Simulation summary

| Crystal | Case | Functional | Remark | Result |
|---|---|---|---|---|
| amorphous SiO2 with 4.1 OH per nm² | reaction O-H* + MoF6 → O-MoF5* + HF at a full inhibitor layer of ethanol (bound by EtOH + OH* → C2H5O* + H2O; 3.4 per nm²), less one molecule per cell,, 1.45 nm² cell, gas at 10 Pa | transition-state theory on HSE06-D3(BJ)//r²SCAN+rVV10 | not checked against measurements; one patch of a glass that a learned potential made; the slab has a lower form; with estimated vibrations | Arrhenius activation energy of the reaction from the adsorbed state (400 °C) 0.60 eV; log10 of the rate constant of the reaction from the adsorbed state in s⁻¹ (400 °C) 6.0; log10 of the reverse rate constant in s⁻¹ (400 °C) 11.9; log10 of the reaction probability per collision (400 °C) -7.6 |
| amorphous Si$_{3}$N$_{4}$ surface with 4.3 NH$_{2}$ nm⁻² and 4.3 NH nm⁻² | reaction N-H* + Ru(EtCp)(dmpd) → N-Ru(EtCp)* + Hdmpd (Ru(EtCp)(dmpd) = (2,4-dimethylpentadienyl)(ethylcyclopentadienyl)ruthenium) at a full inhibitor layer of acetic acid (bound by AcOH + NH2* → C2H3O2* + NH3; 4.3 per nm²), 1.16 nm² cell, gas at 10 Pa | transition-state theory on r²SCAN+rVV10 | not checked against measurements; from a constrained structure, not a true saddle; its edge-sharing tetrahedra may be unusually reactive; one patch of a glass that a learned potential made; the slab has a lower form; with estimated vibrations | Arrhenius activation energy of the reaction from the adsorbed state (250 °C) 2.90 eV; log10 of the prefactor of the reaction from the adsorbed state in s⁻¹ (250 °C) 14.3; log10 of the rate constant of the reaction from the adsorbed state in s⁻¹ (250 °C) -13.7; log10 of the reverse rate constant in s⁻¹ (250 °C) 0.0; log10 of the reaction probability per collision (250 °C) -24.4 |